DFT results

We ran TASK on substitutional Se on the Br site (SeBr) in matlockite-type BaFBr (space group #129) (substitution level 1/8) and found that its net spin moment of the cell is 1 μB and its largest spin moment on one atom is 0.389 μB.

We ran PBEsol on Ba2MoO4 (space group I4/mmm) and found that its density of states within about 0.4 eV of the Fermi level is 0.391 states/eV per atom.

When L21 NbRu2Al is calculated with OFR2, the density of states within about 0.4 eV of the Fermi level is 0.100 states/eV per atom.

When substitutional As on the Te site (AsTe) in Li8N2Te (space group #109) (substitution level 1/4) is calculated with HSE06, the calculated widest gap near the Fermi level is 3.247 eV and the calculated gap between filled and empty levels is 0.000 eV.

We ran PBEsol on a neutral Co-site vacancy (VCo) (site 2 of 2) in NbWCo6 (space group #187) (pure-element reservoirs, 24-atom supercell) and found that its formation energy is 2.24 eV.

When substitutional Mn on the W site (MnW) (next to 6 Mo and 2 W) in W5Mo7 (space group #12) (substitution level 1/15) is calculated with PBEsol, the density of states within about 0.4 eV of the Fermi level is 0.593 states/eV per atom, the spin polarisation near the Fermi level is 8.15 % and the largest spin moment on one atom is 2.117 μB.

We ran rev-vdW-DF2 on the CaZn(110) surface (space group #221) (t_film = 10.2 Å) (remark: doubtful: it includes the strain energy of another functional's geometry) and found that its surface energy is 0.79 J/m².

When Sn substituting for Al (site 2 of 3) in La2Au3GaAl4 (space group P-4m2) (12.5% Sn) is calculated with PBEsol, the lattice constant a is 4.412 Å, the lattice constant c is 10.59 Å, the mean distance from the doped site to its 4 nearest neighbours is 2.712 Å and the change in volume per atom is 2.004 %.

We ran LDA on a neutral Sn vacancy in Zr2Ni2Sn (space group P42/mnm) (40-atom cell) and found that its density of states within about 0.4 eV of the Fermi level is 0.669 states/eV per atom.

We ran HSE06 on the FeCoNi2(11-20) surface (space group #164) (t_film = 7.4 Å) (remark: doubtful: the run may have ended in a false, metastable or unconverged electronic or spin state) and found that its density of states within about 0.2 eV of the Fermi level is 0.211 states/eV per atom and its spin polarisation near the Fermi level is 0.34 %.

We ran PBEsol on Ag2CdGeSe2Te2 (space group #1) and found that its volume is 28.2 Å³ per atom.

When a neutral Sb-site vacancy (VSb) (site 4 of 4) in ordered In0.25Ga0.75Sb (space group #156) (32-atom supercell) is calculated with r2SCAN, the mean outward shift of the defect site's first shell of neighbours is -0.254 Å and the largest shift of a host atom is 0.500 Å.

We ran PBEsol on MgScAu2Si2 (space group #187) and found that its bulk modulus is 113 GPa.

When the titanium monoaluminide(001) surface (space group #141) (t_film = 8.7 Å) is calculated with MS-B86bl, the density of states within about 0.2 eV of the Fermi level is 0.784 states/eV per atom.

We ran HSE06 on PbSnS2 (space group #1) (remark: doubtful: this method may have relaxed the cell to another structure than the given one) and found that its calculated widest gap near the Fermi level is 0.476 eV and its calculated gap between filled and empty levels is 0.476 eV. As measured, PbSnS2 (Pnma) has an optical gap of 1.05 eV.

We ran r2SCAN on Sc3Cu7Zn2 (space group R-3m) and found that its formation energy is -0.25 eV per atom.